DFT results

PBE gives the (100) surface plane of β-tin-type InSb [#119] (17.9 Å slab) an E_surf of 0.31 J/m².
r2SCAN gives the (001) surface plane of stishovite (SiO2) (5.4 Å slab) (remark: doubtful: it includes the strain energy of another functional's geometry) an E_surf of 1.08 J/m². In experiments on SiO2 (amorphous), the mean surface energy is 0.26 J/m² (siloxane (Si-O-Si) surface).
r2SCAN predicts that the (110) surface plane of ordered Ge0.5Si0.5O2 [#20] (5.0 Å slab) has an E_surf of 0.71 J/m².
EAM (force field) predicts that the (111) surface of Ni [Fm-3m] (10.2 Å film) has an E_surf of 1.44 J/m². In experiments on Ni (Fm-3m), the mean surface energy is 2.28 J/m².
PBEsol predicts that the (010) surface plane of TiNbGe2 [#65] (4.7 Å slab) has an E_surf of 1.15 J/m².
PBE predicts that the (001) surface plane of CoPtSi2 [#4] (9.4 Å slab) (remark: doubtful: it includes the strain energy of another functional's geometry) has an E_surf of 1.11 J/m².
LDA gives the (11-20) surface of CdHgSTe [P3m1] (8.7 Å film) (remark: doubtful: it includes the strain energy of another functional's geometry) an E_surf of 0.30 J/m².
PBE predicts that the (10-11) surface plane of corundum-type In2O3 [#167] (4.6 Å slab) has an E_surf of 1.03 J/m².
rev-vdW-DF2 predicts that the (100) surface plane of InAl2P3 [#36] (6.0 Å slab) (remark: doubtful: it includes the strain energy of another functional's geometry) has an E_surf of 1.00 J/m².
PBEsol predicts that the (100) surface plane of TaNi3 [#59] (6.3 Å slab) has an E_surf of 2.52 J/m².
PBEsol gives the (11-20) surface plane of In2GaTe2Se [#156] (4.2 Å slab) an E_surf of 0.25 J/m².
PBEsol gives the (010) surface plane of beta-Ga2Se3 (5.8 Å slab) an E_surf of 0.40 J/m².
WC gives the (111) surface plane of Au3Cu [#221] (4.6 Å slab) (remark: doubtful: it includes the strain energy of another functional's geometry) an E_surf of 1.05 J/m².
LDA predicts that the (010) surface plane of marcasite-type NiSb2 (15.7 Å slab) (remark: doubtful: it includes the strain energy of another functional's geometry) has an E_surf of 1.03 J/m².
PBE+D3 predicts that the (10-10) surface of Ga3Al3As2PSb3 [P31m] (6.3 Å film) (remark: doubtful: it includes the strain energy of another functional's geometry) has an E_surf of 0.66 J/m².
LDA predicts that the (100) surface of MgSc2Ga2 [P4/mbm] (7.2 Å film) (remark: doubtful: it includes the strain energy of another functional's geometry) has an E_surf of 1.63 J/m².
SevenNet-0 (machine-learned potential) predicts that the (100) surface plane of sellaite (MgF2) (7.0 Å slab) has an E_surf of 0.68 J/m².
PBEsol gives the (001) surface plane of BaSi [#63] (4.1 Å slab) an E_surf of 0.63 J/m².
PBE gives the (110) surface plane of NiCoAl [#216] (3.9 Å slab) an E_surf of 1.40 J/m².
r2SCAN gives the (010) surface plane of TiMoCo [#46] (8.8 Å slab) (remark: doubtful: it includes the strain energy of another functional's geometry) an E_surf of 2.82 J/m².
r2SCAN+D3(BJ)-ATM gives the (010) surface plane of W2MoN3 [#8] (8.6 Å slab) (remark: doubtful: it includes the strain energy of another functional's geometry) an E_surf of 2.20 J/m².
PBEsol predicts that the (010) surface plane of CsO [#71] (6.4 Å slab) has an E_surf of 0.16 J/m².
PET-OMat-S (machine-learned potential) gives the (110) surface plane of B2 TaW (9.2 Å slab) an E_surf of 2.79 J/m².
PW91 predicts that the (110) surface plane of B2 NiAl [#221] (6.1 Å slab) (remark: doubtful: it includes the strain energy of another functional's geometry) has an E_surf of 1.54 J/m².